Computed values

Calculations on the hydrogen-gallium pair (H_i–Ga_Al) in α-Al2O3 [R-3c] (charge state -1) with r2SCAN meta-GGA (remark: such values missed their lab check) yield an initial-state contribution to the O 1s XPS binding-energy shift from the pristine crystal, averaged over 3 atoms 1.9 Å from the defect centre of -0.57 eV, an initial-state contribution to the O 1s XPS binding-energy shift from the pristine crystal, averaged over 3 atoms 2.6 Å from the defect centre of -0.46 eV, an initial-state contribution to the O 1s XPS binding-energy shift from the pristine crystal, averaged over 3 atoms 2.9 Å from the defect centre of -0.58 eV and an initial-state ΔBE(O 1s) vs. defect-free crystal (single atom at r = 4.2 Å from defect center) of -0.46 eV.
With HISS + transition-state theory with r2SCAN prefactors, we obtain for a-In-Ga-O (In:Ga = 3:1) containing an H_i defect (180-atom model no. 7) (remark: a learned potential made the glass; the activation energy is too high, to judge by measurements; the highest saddle's energy is only estimated) an Arrhenius activation energy of the defect diffusivity (q = +1, 100–400 °C) of 1.20 eV and a log10 D0 (cm²/s), q = +1, 100–400 °C of -1.4.
Calculations on the reaction N-H* + MoO2Cl2 → N-MoO2Cl* + HCl at a full inhibitor layer of benzoic acid (bound by PhCOOH + NH2* → C7H5O2* + NH3; 4.3 per nm²), less one molecule per cell, on amorphous Si3N4 with 4.3 NH2 and 4.3 NH per nm² (1.16 nm² cell) with optB88-vdW//r2SCAN+rVV10 (remark: not checked against measurements; an unconfirmed saddle; its edge-sharing tetrahedra may be unusually reactive; one patch of a glass that a learned potential made; the slab has a lower form) yield a transition-state level, with the zero of energy at the separated reactants of 0.46 eV and an activation energy from the adsorbed state of 1.23 eV.
Calculations on Ta on Hf's site in monoclinic HfO2 [P21/c] (in its lowest form at each charge) with r2SCAN meta-GGA (remark: not checked against measurements) yield a charge-state transition level (0/-) referenced to the VBM of 4.34 eV, a pressure derivative of the (0/-1) level position above the valence-band maximum of 21 meV/GPa and a rate of change with pressure of EC − ET for the (0/-1) level of -16 meV/GPa.
With r2SCAN-D4//ωB97X-D3(BJ), we obtain for gaseous SiEt4 (name: tetraethylsilane) (remark: not checked against measurements) a vertical ionization energy of 8.95 eV and an AIE of 8.34 eV.
Calculations on dissociative electron capture by gaseous POBr to give PO + Br⁻ with ωB97M-V//ωB97X-D3(BJ) (remark: not checked against measurements) yield a thermochemical onset at 0 K of -0.18 eV.
Calculations on IrF6 adsorbed on Ir(111) precovered with 15.5 Zn per nm² (1.03 nm² cell) with RPBE//rev-vdW-DF2 (remark: the same calculation in rev-vdW-DF2 missed its lab check on clean surfaces; it binds differently on the clean surface) yield an adsorption energy relative to that on the clean surface (positive = destabilized) of -0.92 eV.
With r2SCAN meta-GGA, we obtain for an H atom (of a hydroxyl; nearest O at 0.990 and 1.88 Å; its O has In at 2.26 Å (which has 6 O), In at 2.32 Å (5 O), In at 2.41 Å (6 O)) at interstitial H (charge +1; as a hydroxyl; nearest metals In at 2.6 Å, In at 2.7 Å, In at 2.9 Å, In at 3.0 Å and In at 3.2 Å) in amorphous In-Zn-O with In:Zn = 5:1 (remark: such values missed their lab check, which had only other elements; a learned potential made the glass) a ²H NMR quadrupolar coupling parameter C_Q of 0.225 MHz and a quadrupolar asymmetry parameter ηQ of 0.09.
Calculations on a C atom (in C8H10O2Ru; bonded to 3 C and Ru; one of 2 alike) of the adsorbed product of the step Ru(dmbd)(CO)3 → Ru(dmbd)(CO)2* + CO* (dmbd = 2,3-dimethylbutadiene) on bare Rh(111) surface (coverage 1.01 × 10¹⁴ cm⁻²) with PBEsol ΔSCF on r2SCAN+rVV10 geometries (remark: its lab check passed, but had no case like this; the product may have lower forms; a charge-transfer final state, so the main line may lie higher) yield a BE(C 1s) relative to the Fermi edge with single-line experimental calibration of 284.52 eV.
Calculations on the reaction HCl* → Cl* + H* on Al/Ni-terminated NiAl(110) precovered with 8.5 O per nm² (supercell area of 0.94 nm²) with optB88-vdW//rev-vdW-DF2 (remark: the same calculation in rev-vdW-DF2 missed its lab check on clean surfaces' barriers; the barrier may be too high, as the path starts above the reactants' lowest state; the surface itself rearranges; the layer rearranges into a higher form than its reference, and a lower one may exist) yield an activation energy (Ea) relative to the adsorbed reactant state of 0.59 eV, an ETS − E(gas-phase reactant) of 0.26 eV and a transition-state energy relative to that on the clean surface, both referenced to the gas phase of 0.34 eV.
Calculations on the reaction Al(CH3)I* → Al(CH3)* + I* on Mo(110) with harmonic transition-state theory on RPBE//rev-vdW-DF2 (remark: an earlier saddle may be higher) yield a log10 of the reverse rate constant in s⁻¹ at 300 °C, per site at unit coverages of 9.6.
Calculations on Ag on Ti's site in TiAl3 [I4/mmm] with RPBE on r2SCAN geometries (remark: not checked against measurements) yield a solution energy of Ag relative to bulk Ag and bulk Ti of 1.98 eV.
Calculations on WSi2 [I4/mmm] (C11b-type, [100] tensile test with a constant 2 GPa hydrostatic tensile preload, lateral and shear stresses relaxed, stress and strain zeroed at the preload) with r2SCAN meta-GGA yield an ε_trans (⊥ load, ⊥ [010]) at ε_axial = +1% of -0.1 %, an ε_trans (⊥ load, ⊥ [010]) at ε_axial = +2.5% of -0.3 %, an ε_trans (⊥ load, ⊥ [010]) at ε_axial = +5% of -0.6 %, an ε_trans (⊥ load, ⊥ [010]) at ε_axial = +7.5% of -0.9 %, an ε_trans (⊥ load, ⊥ [010]) at ε_axial = +10% of -1.0 % and an ε_trans (⊥ load, ⊥ [010]) at ε_axial = +12.5% of -1.2 %.
With r2SCAN meta-GGA, we obtain for orthorhombic antipolar Hf0.5Zr0.5O2 (space group No. 61, Pbca) containing tin on 6.25% of its cation sites (fully relaxed, single Hf15Zr15Sn2O64 SQS) (remark: not checked against measurements) an E − E_Pca2_1 of -10.7 meV per formula unit.
With RPBE on rescaled rev-vdW-DF2 geometries, we obtain for W-doped Ru(10-10) (one substitutional W in the topmost layer) (remark: the same calculation in rev-vdW-DF2 missed its lab check on pure metals) a substitution energy E_sub (W on the Ru site, elemental solid reference states) of -0.04 eV and a segregation energy E_seg with respect to the same type of site at a depth of 4.6 Å (negative if this site is favoured) of 0.20 eV.
With ωB97M-V/SMD//B3LYP-D4 with 12 explicit outer waters, we obtain for the [Cu(SO4)2]³⁻ trianion in the aqueous phase (linear, singlet, ligand bound by 2 sulfuryl O; ligand, in any protonation state: sulfate) a sum of IAO charges on the outer-shell water molecules of -0.70 e.